Calculated properties

crystal	system	functional	remark	Bader charge on O in the core-hole state, including the charge of the hole [e]	Bader electron gain ΔN of the adsorbate in response to core ionization (overestimates the transferred charge)
amorphous HfO2 surface with OH at an areal density of 6.7 nm⁻²	O atom (bonded to C; one of 2 alike) of intact adsorbed Co(CO)3(NO), coverage 0.84 × 10¹⁴ cm⁻²	r2SCAN on r2SCAN+rVV10 geometries	one small patch, and a learned potential made the glass; less sure, as electrons probably drifted into a level that the hole pulls down	-0.67	0.24